DFT results

compound  case  theory  remark  result
wurtzite-type Al$_{0.67}$Sc$_{0.33}$N(0001) capacitor with Ti-terminated TiN(111) electrodes at zero bias  8 cation planes thick, ordered alloy with zigzag chains of the rarer cation, rock-salt TiN strained to fit the film, abrupt single-domain model, polarized from bottom to top, with one added H atom in the layer of cation plane 7 from the bottom, one per 55 Å², neutral cell  LDA on r²SCAN+rVV10 geometries  not checked against measurements; the electrode is strained by up to 5.6%  formation energy of the inserted hydrogen atom relative to H$_{2}$ at 0 K, uncorrected 0.54 eV
Rh adatom on Ag(100)  -  RPBE  the same calculation in r2SCAN+rVV10 missed its lab check on metal adatoms  ΔE$_{ads}$ from the free atom (negative = exothermic) -2.769 eV
Ge(100)-(2×1):H,OH (one of each per dimer, OH at the same end of every dimer in a row)  band of the O-H stretch of weakly hydrogen-bonded OH bonded to Ge and Hf (one mode per cell) at the reacting site after the step O-H* + HfCl4 → O-HfCl3* + HCl, A$_{cell}$ = 1.3 nm²  rev-vdW-DF2  the product may have lower forms  mean internuclear distance r of the bonds taking part in the stretch 0.983 Å
the reaction cyclo[CH2CH2CH2CH2CH]* → cyclo[CH2CH2CH2CHCH]* + H* on Al/Cu-terminated θ-CuAl2(101)  -  rev-vdW-DF2  not checked against measurements  reaction energy at infinite separation of the adsorbed species 0.57 eV
monoclinic HfO$_{2}$(010) sandwiched between TiN(001) electrodes with an excess of 7.5 O atoms/nm²  interstitial F (0.6 Å outside the electrode's outer plane; nearest its centre are F at 0.0 Å, Ti at 2.0 Å and Ti at 2.1 Å) in a stack  PBEsol on r²SCAN geometries  atoms' shifts narrowly missed their lab check; one small model of the interface; includes a wider rearrangement of the stack; atoms move off their sites  defect-induced initial-state Ti 2p CLS of a single atom at 2.0 Å from the centre of the defect -0.31 eV; defect-induced initial-state Ti 2p CLS of a single atom at 2.1 Å from the centre of the defect 0.01 eV; defect-induced N 1s XPS binding energy shift in the initial-state approximation for the one atom of the lower-valued of 2 types located 2.4 Å from the center of the defect -0.56 eV; initial-state contribution to the defect-induced N 1s binding-energy shift ΔE$_{B}$ of an individual atom 2.4 Å from the defect center (algebraically higher of 2 distinct shifts at that distance) -0.12 eV; defect-induced initial-state Ti 2p CLS of a single atom at 2.5 Å from the centre of the defect -0.32 eV; defect-induced O 1s XPS binding energy shift in the initial-state approximation for the one atom of the lower-valued of 2 types located 2.5 Å from the center of the defect -0.21 eV
α-Al$_{2}$O$_{3}$(0001) (hydroxylated, bridging OH: 15.3 nm⁻²)  band of the O-H stretch of hydrogen-bonded OH bonded to two Al (the 3rd highest in wavenumber of 4 such; one mode per cell) at the reacting site after the step O-H* + (O)2HfCl2* → (O)3HfCl* + HCl (earlier: HfCl4 binds at O-H and loses Cl as HCl, then the grafted group loses Cl as HCl to another O-H), A$_{cell}$ = 1.4 nm²  r²SCAN+rVV10  the product may have lower forms  mean internuclear distance r of the bonds taking part in the stretch 0.962 Å; Cartesian spring constant between the bonded atoms along the internuclear axis 47.7 eV/Å²; HB length (H...O) 2.00 Å
a-InGaZnO$_{4}$ (cooling rate 3 K/ps)  Zn atom (bonded to 4 O; to 5 O without the defect; 2.20 Å from the defect) at an O vacancy holding two H (charge +2; as one H on metal and a hydroxyl; the missing O was bonded to 2 In and 2 Zn; nearest metals In at 2.1 Å, In at 2.1 Å, Zn at 2.2 Å, Zn at 2.5 Å and Ga at 3.4 Å)  HSE06 on r²SCAN geometries  such values missed their lab check; a learned potential made the glass  ⁶⁷Zn C_Q 29.2 MHz
first transition state of Zn-Te bond breaking in the aqueous etching of ZnTe by H$_{3}$PO$_{4}$ (modeled with the Zn(OH)(H$_{2}$O)$_{2}$-TeH cluster)  3 further explicit waters, etchant at 1 mol/L, a path on which the metal first binds the new group; at this point: Zn-O forms  B3LYP-D4/C-PCM  -  Zn–Te(leaving group) distance 2.576 Å; imaginary frequency magnitude 87 1/cm; Zn···O distance for the bond being formed 2.565 Å; angle between the forming bond and the leaving-group bond 96 deg